r2SCAN+rVV10 run on otherwise H-passivated Si(110) surface, reaction Al(CH3)3(g) → Al(CH3)2* + CH3* (dissociative adsorption) at two bonded surface atoms (bare Si and bare Si), 1.25 nm² cell finished: length of the new Al-Si bond in the product = 2.48 Å, length of the new C-Si bond in the product = 1.89 Å